Calculated properties

monoclinic Ga$_2$O$_3$, nearest-neighbor Zn$_{Ga}$–C$_{O}$ pair, charge +3, on the O site with 3 Ga at 1.84 to 1.94 Å and the Ga site with 4 O at 1.84 to 1.87 Å, atom: Zn with 3 O at 1.89 to 2.33 Å and 2 Ga at 2.44 to 2.58 Å, part of the defect | DFT-r2SCAN | net Bader charge on Zn in the ground state 0.76 e